Computed values

crystal, space group, functional, average nearest-neighbor distance at the 3-coordinate Po site [angstrom]
GePoTe, No. 11, rev-vdW-DF2, 3.084